1. NiAl (CsCl-type) (110) plane, no roughness or adsorbates, primitive surface cell: r²SCAN first interlayer spacing relaxation (negative if contracted) -0.4 %
2. hcp Ru(11-21) with a flat, clean surface, primitive surface cell: r²SCAN first interlayer spacing relaxation (negative if contracted) -14.4 %
3. Pd/Si-terminated Fe2P-type Pd2Si(0001) with a flat, clean surface, cut with its top layer 1.75 Å above the next (Pd/Si) layer, termination variant 2, primitive surface cell: r²SCAN first interlayer spacing relaxation (negative if contracted) -11.2 %
4. Al-terminated C15 Al2Sc(111) with a flat, clean surface, cut with its top layer 1.64 Å above the next (Sc) layer, primitive surface cell: r²SCAN first interlayer spacing relaxation (negative if contracted) -10.5 %
5. Al/Cu-terminated Pmmn Cu3Al(010) with a flat, clean surface, primitive surface cell, with the a axis shorter than b: r²SCAN first interlayer spacing relaxation (negative if contracted) -9.0 %
6. RuAl (CsCl-type) (110) plane, no roughness or adsorbates, primitive surface cell: r²SCAN first interlayer spacing relaxation (negative if contracted) -1.0 %
7. CuAl (C2/m) (001) plane, Cu-terminated, no roughness or adsorbates, cut with its top layer 1.33 Å above the next (Al/Cu) layer, primitive surface cell, cell with β = 125°: r²SCAN first interlayer spacing relaxation (negative if contracted) -15.1 %
8. Al-terminated C15 Al2La(100) with a flat, clean surface, primitive surface cell: r²SCAN first interlayer spacing relaxation (negative if contracted) -40.9 %
9. PtSi (MnP-type) (010) plane, no roughness or adsorbates, 134 Å² surface cell: r²SCAN first interlayer spacing relaxation (negative if contracted) -7.2 %
10. Si-terminated fluorite CoSi2(111) with a flat, clean surface, cut with its top layer 1.53 Å above the next (Si) layer, primitive surface cell: r²SCAN first interlayer spacing relaxation (negative if contracted) -8.0 %
11. Pnma Ru2Si(010) with a flat, clean surface, primitive surface cell: r²SCAN first interlayer spacing relaxation (negative if contracted) -1.5 %
12. Al-terminated D513 Cu2Al3(0001) with a flat, clean surface, cut with its top layer 0.95 Å above the next (Cu) layer, primitive surface cell: r²SCAN first interlayer spacing relaxation (negative if contracted) -4.8 %
13. fcc Cu(100) slab with a clean, flat surface, primitive surface cell: r²SCAN first interlayer spacing relaxation (negative if contracted) -3.1 %
14. Al/Mo-terminated A15 Mo3Al(100) with a flat, clean surface, primitive surface cell: r²SCAN first interlayer spacing relaxation (negative if contracted) -17.9 %
15. Si-terminated C40 VSi2(10-10) with a flat, clean surface, cut with its top layer 0.64 Å above the next (Si) layer, termination variant 1, primitive surface cell: r²SCAN first interlayer spacing relaxation (negative if contracted) -10.3 %
16. Al-terminated D022 Al3Ta(001) with a flat, clean surface, primitive surface cell: r²SCAN first interlayer spacing relaxation (negative if contracted) -2.0 %